First-principles data

[DFT-r2SCAN] AlN, vacancy–Ca defect pair (V_N–Ca_Al), charge 0, atom: Ca with 4 N at 2.20 to 2.89 Å, part of the defect (remark: the vacancy's electrons may be shared out unevenly): QTAIM atomic charge of Ca in the ground state = 1.36 e
[DFT-r2SCAN] CaF2 (space group Fm-3m), O on F's site next to Y on Ca's site, charge 0, atom: Ca with 1 O at 2.30 Å and 7 F at 2.36 to 2.43 Å, 2.3 Å from the defect: QTAIM atomic charge of Ca in the ground state = 1.67 e, Bader charge difference Δq of Ca (defective minus pristine crystal) = -0.02 e
[r²SCAN+rVV10] single Ca atom on S-deficient freestanding monolayer 1T-TiS2, one S atom removed from the top surface, where it lands from below: atoms-in-molecules (AIM) charge on Ca = 1.52 e, d_min(Ca–S) = 2.58 Å